Simulation summary

Q: What does PBEsol+D3 give for LaFCl2 (R3m) (+1% axial strain in the [1-100] direction) (remark: doubtful: it relaxed to a cell whose proportions differ from the given one's by over 8%)?
A: The average electron effective mass is 7.89 mₑ.

Task: estimate the r2SCAN meta-GGA result for InCuBa2O3S (P4/nmm).
Answer: average electron effective mass 0.28 mₑ

In experiments on Ar (solid, Fm-3m) at ambient pressure, the electron mass is 0.45 m_e (from Wannier series of methyl iodide impurity, impurity absorption spectra).
Q: What does HSE06+D3 give for fcc Ar (Fm-3m) (at 3 GPa)?
A: The average electron effective mass is 0.50 mₑ.

Q: What does DFT (PBEsol) give for ordered Sc0.2In0.4Al0.2Ga0.2N (Cm)?
A: The average electron effective mass is 0.23 mₑ.

Q: What does rVV10 give for C3H5N9 (P-1)?
A: The average electron effective mass is 2.43 mₑ.

Task: estimate the HSE06+D3(BJ) result for LiH4PCO3 (P21/c) (-1.2% axial strain in the [010] direction).
Answer: average electron effective mass 0.62 mₑ

Q: What does HSE03 give for Ge2H6O2Te (Cmcm)?
A: The average electron effective mass is 0.51 mₑ.

Q: What does MVS give for AuKRbP (P21/m)?
A: The average electron effective mass is 0.35 mₑ.

Task: estimate the DFT (PBEsol) result for ZnSiSbAs (I212121).
Answer: average electron effective mass 0.05 mₑ

Task: estimate the rVV10 result for C6H4BrNO (P21) (remark: doubtful: it relaxed to a cell whose proportions differ from the given one's by over 8%).
Answer: average electron effective mass 2.81 mₑ

Task: estimate the rVV10 result for C16H10HgN4S4 (C2) (remark: doubtful: the cell isn't fully relaxed).
Answer: average electron effective mass 0.56 mₑ

Q: What does LAK give for InGeO3 (P-31m)?
A: The average electron effective mass is 0.26 mₑ.

Task: estimate the DFT (PBEsol) result for AlBa2SbO6 (Fm-3m).
Answer: average electron effective mass 0.24 mₑ

Q: What does DFT (PBEsol) give for Pb2OF2 (P42/nmc) (keeping the Sn2OF2 lattice)?
A: The average electron effective mass is 0.44 mₑ.

Task: estimate the r2SCAN+D3(BJ) result for ordered Ga0.2Al0.8Sb0.2As0.8 (Imm2).
Answer: average electron effective mass 0.34 mₑ

Q: What does r2SCAN meta-GGA give for BiSn2AsSe2S3 (Cm) (remark: doubtful: the gap is so narrow that the bands may be inverted)?
A: The average electron effective mass is 0.18 mₑ.

Task: estimate the r2SCAN meta-GGA result for ordered Cs2KSb0.5P0.5 (P-6m2) (-1% axial strain in the [0001] direction).
Answer: average electron effective mass 0.21 mₑ

Task: estimate the r2SCAN meta-GGA result for BaCF (C2/m).
Answer: average electron effective mass 0.88 mₑ

Task: estimate the r2SCAN meta-GGA result for ZnSiO3 (R3c).
Answer: average electron effective mass 0.34 mₑ

Q: What does HSE06 hybrid DFT give for InAg3P2O8 (C2/m)?
A: The average electron effective mass is 0.43 mₑ.

Q: What does DFT (PBEsol) give for BiInK2Br6 (R3)?
A: The average electron effective mass is 0.45 mₑ.

Q: What does r2SCAN meta-GGA give for MoSr2O5 (C2) (remark: doubtful)?
A: The average electron effective mass is 6.33 mₑ.

Q: What does DFT (PBEsol) give for Hf2TiSiO8 (Cmm2) (-1% biaxial strain in the (001) plane) (remark: doubtful)?
A: The average electron effective mass is 1.45 mₑ.

Q: What does SCAN+rVV10 give for C3IN (P21/m)?
A: The average electron effective mass is 0.85 mₑ.